Calculated properties

rutile TiO₂ with 2 Al_Ti and 1 V_O per 16-f.u. cell, lowest arrangement found, (001) film clamped to the lattice of RuO2, space group Cm, the ideal rutile cell's axes a ≤ b, single domain at 0 K and fixed strain by DFT (PBEsol) (remark: the same calculation in r2SCAN+rVV10 missed its lab check; the rutile cell can't hold a distortion that may lower it; a very soft mode makes the permittivity uncertain normal to the film; functionals disagree over twofold along one direction; functionals disagree on whether it's polar; the cell is polar, so this may be a frozen ferroelectric's response; undoped rutile TiO2 comes out much too soft) -> smallest principal value of the zero-frequency dielectric tensor 68.7, principal static dielectric constant ε2 (ε1 ≤ ε2 ≤ ε3) 96.0, static dielectric constant εs (largest principal component) 2730
SrTiO₃ in the perovskite structure with 1 Y and 1 F substituting for Ti and O, respectively, per 8 f.u., lowest arrangement found, stress-free, space group P1, pseudocubic axes a ≤ b ≤ c, single domain at 0 K and fixed strain by r2SCAN+rVV10 with PBEsol's Born charges and ε∞ (remark: this method missed its lab check; the cell is polar, so this may be a frozen ferroelectric's response; omits the quantum motion that keeps real SrTiO3 non-polar) -> smallest principal value of the zero-frequency dielectric tensor 45.0, principal static dielectric constant ε2 (ε1 ≤ ε2 ≤ ε3) 62.4, static dielectric constant εs (largest principal component) 75.9
rutile TiO2 with 2 Al for Ti and 1 O vacancy in 8 formula units, lowest arrangement found, (110) film at -1% biaxial strain, space group Cm, the ideal rutile cell's axes a ≤ b, single domain at 0 K and fixed strain by DFT (LDA) (remark: the same calculation in r2SCAN+rVV10 missed its lab check; undoped rutile TiO2 comes out much too soft) -> smallest principal value of the zero-frequency dielectric tensor 23.3, principal static dielectric constant ε2 (ε1 ≤ ε2 ≤ ε3) 29.2, static dielectric constant εs (largest principal component) 46.8
perovskite SrTiO3 with 1 Ti vacancy and 2 O vacancies in 8 formula units, lowest arrangement found, stress-free, space group P1, pseudocubic axes a ≤ b ≤ c, single domain at 0 K and fixed strain by r2SCAN+rVV10 with PBEsol's Born charges and ε∞ (remark: this method missed its lab check; the cell is polar, so this may be a frozen ferroelectric's response; omits the quantum motion that keeps real SrTiO3 non-polar) -> smallest principal value of the zero-frequency dielectric tensor 65.4, principal static dielectric constant ε2 (ε1 ≤ ε2 ≤ ε3) 77.3, static dielectric constant εs (largest principal component) 108
perovskite CaTiO3 with 7 Hf for Ti in 8 formula units, one quasi-random cell, stress-free, space group P-1, pseudocubic axes a ≤ b ≤ c, single domain at 0 K and fixed strain by r2SCAN+rVV10 with PBEsol's Born charges and ε∞ (remark: this method missed its lab check; r2SCAN+rVV10 overestimates undoped CaTiO3's permittivity) -> smallest principal value of the zero-frequency dielectric tensor 33.4, principal static dielectric constant ε2 (ε1 ≤ ε2 ≤ ε3) 34.0, static dielectric constant εs (largest principal component) 47.4
rutile TiO₂ with 2 Al_Ti and 1 V_O per 8-f.u. cell, lowest arrangement found, (101) film strained 50% of the way to the lattice of RuO2, space group P1, the ideal rutile cell's axes, single domain at 0 K and fixed strain by r2SCAN+rVV10 with PBEsol's Born charges and ε∞ (remark: this method missed its lab check; undoped rutile TiO2 comes out much too soft) -> smallest principal value of the zero-frequency dielectric tensor 28.0, principal static dielectric constant ε2 (ε1 ≤ ε2 ≤ ε3) 31.3, static dielectric constant εs (largest principal component) 67.7
BaTiO₃ with the perovskite structure, (111) film at 0% biaxial strain, space group R3m, pseudocubic axes a ≤ b ≤ c, single domain at 0 K and fixed strain by DFT (LDA) (remark: the same calculation in r2SCAN+rVV10 missed its lab check; functionals give different space groups; the cell is polar, so this may be a frozen ferroelectric's response) -> smallest principal value of the zero-frequency dielectric tensor 53.9, principal static dielectric constant ε2 (ε1 ≤ ε2 ≤ ε3) 102, static dielectric constant εs (largest principal component) 117
rutile-type TiO₂ with 1 substitutional Al on the Ti sublattice and 1 interstitial H per 8-formula-unit cell, lowest arrangement found, (110) film clamped to the lattice of IrO2, space group P1, the ideal rutile cell's axes a ≤ b, single domain at 0 K and fixed strain by DFT (LDA) (remark: the same calculation in r2SCAN+rVV10 missed its lab check; the cell is polar, so this may be a frozen ferroelectric's response; undoped rutile TiO2 comes out much too soft) -> smallest principal value of the zero-frequency dielectric tensor 43.1, principal static dielectric constant ε2 (ε1 ≤ ε2 ≤ ε3) 69.3, static dielectric constant εs (largest principal component) 83.4